lanthanum silver silicide (LaAg2Si2) [I4/mmm, No. 139]; r2SCAN; energy below which phonons contribute half of the electrical resistivity at 77 K 12 meV
SrCoSi [P4/nmm]; r2SCAN; energy below which phonons contribute half of the electrical resistivity at 77 K 13 meV
tantalum palladium sulfide (Ta2PdS6) [C2/m, No. 12]; PBEsol+SOC; energy below which phonons contribute half of the electrical resistivity at 77 K 9.5 meV
Zr-Rh compound Zr3Rh [Cmcm, No. 63]; r2SCAN; energy below which phonons contribute half of the electrical resistivity at 77 K 12 meV
BaRuIrGe2 [I-4m2]; r2SCAN; energy below which phonons contribute half of the electrical resistivity at 77 K 10 meV
CuGeAsTe [R3m, No. 160]; r2SCAN; energy below which phonons contribute half of the electrical resistivity at 77 K 9.1 meV
La-Y-In compound LaY5In6 [Immm, No. 71]; r2SCAN; energy below which phonons contribute half of the electrical resistivity at 77 K 7.0 meV
Mg-In compound MgIn7 [Fm-3m, No. 225]; r2SCAN; energy below which phonons contribute half of the electrical resistivity at 77 K 5.8 meV
sudburyite (PdSb) [P63/mmc]; PBEsol+SOC; energy below which phonons contribute half of the electrical resistivity at 77 K 7.3 meV
tantalum germanide (Ta5Ge3) [I4/mcm, No. 140]; r2SCAN; energy below which phonons contribute half of the electrical resistivity at 77 K 13 meV
V2CAs [P63/mmc]; r2SCAN; energy below which phonons contribute half of the electrical resistivity at 77 K 25 meV
Ni2AlSi [P63/mmc]; r2SCAN; energy below which phonons contribute half of the electrical resistivity at 77 K 21 meV
Ni-Ga compound NiGa2 [I4/mmm, No. 139]; r2SCAN; energy below which phonons contribute half of the electrical resistivity at 77 K 14 meV
Sc10Ge3Si3 [P-62m, No. 189]; r2SCAN; energy below which phonons contribute half of the electrical resistivity at 77 K 16 meV
yttrium scandium oxide (Y2Sc2O) [P4/mmm, No. 123]; r2SCAN; energy below which phonons contribute half of the electrical resistivity at 77 K 12 meV
niobium arsenide (Nb7As4) [C2/m, No. 12]; PBEsol; energy below which phonons contribute half of the electrical resistivity at 77 K 15 meV
Sr3Al2Sn2 [Immm]; PBEsol+SOC; energy below which phonons contribute half of the electrical resistivity at 77 K 11 meV
SrYRh4 [F-43m]; r2SCAN; energy below which phonons contribute half of the electrical resistivity at 77 K 14 meV
molybdenum arsenide (MoAs2) [C2/m, No. 12]; r2SCAN; energy below which phonons contribute half of the electrical resistivity at 77 K 17 meV
Er-Ni-Cd compound ErNi4Cd [F-43m, No. 216]; r2SCAN; energy below which phonons contribute half of the electrical resistivity at 77 K 18 meV
titanium phosphide (Ti4P3) [I-43d, No. 220]; r2SCAN; energy below which phonons contribute half of the electrical resistivity at 77 K 21 meV
praseodymium titanium antimonide (Pr3TiSb5) [P63/mcm, No. 193]; r2SCAN; energy below which phonons contribute half of the electrical resistivity at 77 K 10 meV
Zr2NiAs2 [P63/mmc]; r2SCAN; energy below which phonons contribute half of the electrical resistivity at 77 K 13 meV
tungsten nickel phosphide (WNiP) [P-62m, No. 189]; r2SCAN; energy below which phonons contribute half of the electrical resistivity at 77 K 14 meV
D1a MoNi4; r2SCAN; energy below which phonons contribute half of the electrical resistivity at 77 K 21 meV
niobium selenide (Nb3Se2) [I4/mmm, No. 139]; r2SCAN; energy below which phonons contribute half of the electrical resistivity at 77 K 16 meV
Y-Cu-Al compound YCu4Al8 [I4/mmm, No. 139]; r2SCAN; energy below which phonons contribute half of the electrical resistivity at 77 K 17 meV
cubic Laves phase HfMo2; PBEsol+SOC; energy below which phonons contribute half of the electrical resistivity at 77 K 17 meV
SrPdIn4 [Cmcm]; r2SCAN; energy below which phonons contribute half of the electrical resistivity at 77 K 8.3 meV
bismuth indium telluride (BiIn3Te2) [I4/mmm, No. 139]; PBEsol+SOC; energy below which phonons contribute half of the electrical resistivity at 77 K 7.9 meV
calcium iridium germanide (CaIrGe3) [I4mm, No. 107]; PBEsol+SOC; energy below which phonons contribute half of the electrical resistivity at 77 K 11 meV
titanium tantalum nitride (Ti3TaN4) [Pm-3m, No. 221]; r2SCAN; energy below which phonons contribute half of the electrical resistivity at 77 K 17 meV